We ran DD-r2SCANH on copper(II) metasilicate (Pmma) (remark: not the ground state) and found that its calculated occupied-unoccupied gap is 5.522 eV and its maximum local spin moment is 0.783 Bohr magnetons.

We ran HSE06 on MnPd4Zn3 (Pmmm) and found that its longitudinal wave velocity of the polycrystalline aggregate is 4.758 km/s, its transverse sound velocity vt of the polycrystalline aggregate is 2.495 km/s and its θD from elastic constants is 340.7 K.